Simulation summary

## alpha-quartz SiO2 (P3221), As on Si's site next to interstitial O, in its lowest form at each charge
r²SCAN results
remark: not checked against measurements
relaxation volume (charge -1, Fermi level at the valence band top): 31.0 Å³
relaxation volume (charge -1, Fermi level at the conduction band bottom): 16.1 Å³
slope of the formation energy with tensile biaxial strain in the (001) plane (charge -1, Fermi level at the valence band top): -191 meV/%
slope of the formation energy with tensile strain under uniaxial stress along [100] (charge -1, Fermi level at the valence band top, minimum over orientations): -109 meV/%
slope of the formation energy with tensile strain under uniaxial stress along [100] (charge -1, Fermi level at the valence band top, maximum over orientations): -61 meV/%

## amorphous Ga-Zn oxide (Ga:Zn = 2:1), O atom (bonded to 2 Ga and 1 Zn; 3.71 Å from the defect) at interstitial H (charge -1; as a hydroxyl; nearest metals Ga at 2.4 Å, Ga at 2.4 Å, Ga at 2.5 Å, Ga at 2.5 Å and Ga at 2.6 Å)
HSE06 on r²SCAN geometries results
remark: such values missed their lab check; a learned potential made the glass; metals trap two of the electrons, and in HSE06 such forms are almost never as stable as charge +1
quadrupole coupling C_Q of ¹⁷O: 4.31 MHz

## the gas-phase dissociative ionization e⁻ + Hf(SiMe3)(OMe)3 → Hf(SiMe3)(OMe)2 + OCH3⁺ (rearranged) + 2 e⁻
PBE0-D3(BJ)//ωB97X-D3(BJ) results
remark: not checked against measurements
thermochemical threshold energy at 0 K: 12.67 eV

## GeSi3 (P-4m2), Zr on Ge's site, an ordered alloy, with the pure elements as reservoirs
r²SCAN with HSE06 band edges results
remark: not checked against measurements
formation energy with Fermi level in mid gap: 2.19 eV
most stable charge with Fermi level in mid gap: 0.00 e

## monoclinic zirconium dioxide, N substitutional on O, 3-fold O site, q = -1, 1e20 cm⁻³ defects, no phonon-carrier scattering, isotropic average
PBEsol (partly with r²SCAN force constants) + T-matrix and Boltzmann transport results
remark: the same calculation in r2SCAN missed its lab check on dopants that give free carriers; the defect's scattering is probably a little low; the host's anharmonic force constants fit less well than usual
lattice thermal conductivity at 300 K (with only the defect's force-constant change): 10.5 W/(m K)

## layered hexagonal (held flat) AlN with Gd on 8.33% of the cation sites, clamped to the wurtzite phase's (0001) plane at 0% biaxial strain, one quasi-random Al44Gd4N48 cell
r²SCAN+rVV10 results
volume per cation site: 19.83 Å³
c/a ratio: 1.439
mean in-plane stress (positive if tensile): -29.6 GPa

## the gas-phase reaction Ti(OiPr)4 + H2 → TiH(OiPr)3 + iPrOH
ωB97M-V//PBE0-D3(BJ) results
remark: not checked against measurements
reaction enthalpy at 298 K: 136.4 kJ/mol
Gibbs energy of reaction at 298 K and 1 bar: 112 kJ/mol
Gibbs energy of reaction at 500 K and 1 bar: 94 kJ/mol
Gibbs energy of reaction at 700 K and 1 bar: 76 kJ/mol

## amorphous In-Ga-Zn oxide (In:Ga:Zn = 1:3:6), Ga atom (bonded to 4 O; 3.99 Å from the defect) at interstitial H (charge +1; as a hydroxyl; nearest metals Zn at 2.4 Å, Ga at 2.4 Å, Ga at 2.5 Å, Ga at 2.5 Å and Zn at 2.6 Å)
r²SCAN results
remark: not checked against measurements; a learned potential made the glass; includes a lasting rearrangement of the glass; without the cell's charged background, about 0.2 eV higher per unit of positive charge; with the core hole its sign may differ
initial-state Ga 1s binding-energy shift (relative to its element's mean in the defect-free film): 0.17 eV
initial-state Ga 1s binding-energy shift (relative to the same atom without the defect): -0.09 eV

## wurtzite-type GaN with scandium substituted on 50% of the cation sites, biaxially strained (0%) (0001) film, single Ga$_{24}$Sc$_{24}$N$_{48}$ SQS, coherent polarization reversal through the layered hexagonal phase
GGA-PBEsol results
remark: not checked against measurements
switching barrier: 157.8 meV per formula unit
energy of the reversed state relative to the start, with the dopants left in place: 1.5 meV per formula unit

## CH$_{2}$CCH surface species on NiSi(010) with Ni and Si in the outermost layer (axis lengths b < a < c)
r²SCAN+rVV10//rev-vdW-DF2 results
remark: the same calculation in rev-vdW-DF2 missed its lab check
formation energy (against CH4(g) and H2(g)): 2.66 eV

## clean (110) surface of tungsten, reaction Mo(C6H6)2 → C12H11Mo* + H* (by C-H scission) at a full inhibitor layer of (dimethylamino)trimethylsilane (bound by SiMe3(NMe2) → SiC5H14N* + ½ H2; 2.0 per nm²), cell footprint 1.48 nm², gas pressure set to 10 Pa
transition-state theory on optB88-vdW//r²SCAN+rVV10 results
remark: not checked against measurements; a structure isn't fully relaxed; the inhibitors move aside, over an unknown barrier; with estimated vibrations
log10 of the reaction probability per collision (250 °C): -14.1

## Se-site C in free-standing GaSe single layer
r²SCAN+rVV10 results
remark: a lower bound, as the guest's own compounds aren't counted; not checked against measurements
formation energy when neutral (Ga-rich, with C from graphite): 3.06 eV
formation energy when neutral (Se-rich, with C from graphite): 4.32 eV

## CH$_{3}$C(O)CC(CH)O + O → CH$_{2}$C(O)CC(CH)O + OH reaction with all species adsorbed on Ir(211)
RPBE//rev-vdW-DF2 results
activation barrier from the separately adsorbed reactants: 1.34 eV

## reaction Ni(acac)2* → Ni(acac)* + acac* on Al/Ni-terminated NiAl(110) precovered with 2.4 CH3 per nm², 1.64 nm² cell, acac: acetylacetonate
r²SCAN+rVV10//rev-vdW-DF2 results
remark: the same calculation in rev-vdW-DF2 missed its lab check on clean surfaces' barriers; only an estimate, as no saddle converged
activation barrier from the adsorbed reactant: 0.81 eV

## InCl$_{2}$⁻ + Br dissociation channel of electron attachment to an isolated InCl$_{2}$Br molecule
PBE0-D3(BJ)//ωB97X-D3(BJ) results
remark: not checked against measurements
thermochemical threshold energy at 0 K: -0.08 eV

## wurtzite gallium(III) nitride, Ga vacancy paired with an Y substitutional on Ga, at the lowest point of the migration energy curve
HSE results
remark: a rival form or path lies close; not checked against measurements
relaxation volume (charge -3, Fermi level at the valence band top): 12.4 Å³
relaxation volume (charge -3, Fermi level at the conduction band bottom): -5.9 Å³

## adsorbed layer of Al atoms on Mo(110), in-plane cell area 1.12 nm²
rev-vdW-DF2 results
remark: lies above a mixture of thinner and denser layers in rev-vdW-DF2
work function (3.6 per nm²): 4.53 eV
mean Bader charge per adsorbate (3.6 per nm²): 0.33 e
work function (5.3 per nm²): 4.52 eV
mean Bader charge per adsorbate (5.3 per nm²): 0.30 e
work function (7.1 per nm²): 4.56 eV
mean Bader charge per adsorbate (7.1 per nm²): 0.28 e

## reaction RuO(cymene)* → Ru(cymene)* + O* on Ru(10-15), cymene: p-cymene
harmonic transition-state theory on RPBE//rev-vdW-DF2 results
remark: a bond is so stretched that an adsorbate may be little more than its pieces; the barrier may be far too high, as the path may not begin at the reactant's lowest pose
log10 of the forward rate constant in s⁻¹ (200 °C): 8.0
log10 of the forward rate constant in s⁻¹ (300 °C): 9.0
log10 of the forward rate constant in s⁻¹ (400 °C): 9.6

## dissociative electron attachment to gas-phase La(OH)$_{3}$ producing La(OH)$_{2}$⁻ and OH
CCSD(T)//ωB97X-D3(BJ) results
remark: not checked against measurements
thermochemical threshold energy at 0 K: 4.45 eV

## titanium disilicide (Fddd), brittle cleavage parallel to the (100) crystallographic plane, C54-type structure, setting with b < a < c, cleavage between layers 0.62 Å apart, Si termination on both faces
r²SCAN results
remark: not checked against measurements; r2SCAN probably overstates the clean faces' magnetism
relaxed work of separation (both faces together, in the 1×1 cell): 3.83 J/m²
rigid work of separation (both faces together, unrelaxed): 4.15 J/m²
peak traction (in rigid separation): 26.2 GPa
opening at the peak traction: 0.71 Å
rigid work of separation per broken bond: 0.53 eV

## a-Si$_{3}$N$_{4}$ with 4.3 NH$_{2}$/nm² and 4.3 NH/nm², reaction [C5H7O2]* + Ru(EtCp)(dmpd) → dmpd* + [C5H7O2]Ru(EtCp) (Ru(EtCp)(dmpd) = (2,4-dimethylpentadienyl)(ethylcyclopentadienyl)ruthenium) at a full inhibitor layer of acetylacetone (enol) (bound by Hacac + NH2* → C5H7O2* + NH3; 3.4 per nm²), cell footprint 1.16 nm², gas pressure set to 10 Pa
transition-state theory on rev-vdW-DF2//r²SCAN+rVV10 results
remark: not checked against measurements; a structure isn't fully relaxed; from a constrained structure, not a true saddle; its edge-sharing tetrahedra may be unusually reactive; one patch of a glass that a learned potential made; the final products' energy is unknown; the slab has a lower form; with estimated vibrations
log10 of the net rate per site in s⁻¹, ignoring competing reactions (150 °C): -90.7
log10 of the net rate per site in s⁻¹, ignoring competing reactions (250 °C): -73.5
log10 of the net rate per site in s⁻¹, ignoring competing reactions (350 °C): -61.8

## otherwise H-covered Ge(110), band of the Ge-H stretch of GeH bonded to three Ge (one mode per cell) at the reacting site before the step SiH2Cl2(g) → SiHCl2* + H* (at two bonded surface atoms (bare Ge and bare Ge)), 1.4 nm² cell
r²SCAN+rVV10 results
remark: not checked against measurements; this method's intensities are noisy on Si and Ge, and weak ones by twofold or more
infrared intensity (per cell, field normal to the surface): 12 km/mol

## uncovered (111) face of CoSi$_{2}$ with a terminal silicon–cobalt–silicon trilayer, surface Co atom (bonded to 7 Si, and to Cl of the adsorbate; 0.5 Å below the adsorbate-free surface's top heavy atom) beside reacted WCl5 (split into Cl2W (on Co and Si), 2 × Cl (on Si) and Cl (on Co and Si)), surface concentration Γ = 0.91 nm⁻²
PBEsol ΔSCF on r²SCAN+rVV10 geometries results
remark: its lab check passed, but had no case like this; its calibration, in a metal, may not carry over; other products may be lower
core-level Co 2p3/2 binding energy (from the Fermi level, calibrated to one measured line): 778.40 eV

## Al-doped polar orthorhombic HfO$_{2}$ (Pca2₁) with Al on 6.25% of cation sites and charge-compensating vacancies on 1.56% of O sites, (111)-oriented film at -2% biaxial strain, single Hf$_{30}$Al$_{2}$O$_{63}$ special quasirandom structure
r²SCAN+rVV10 results
remark: the polar phase is strongly distorted
mean Bader charge of Al: 2.59 e
mean Bader charge of Hf: 2.72 e
mean Bader charge of O: -1.38 e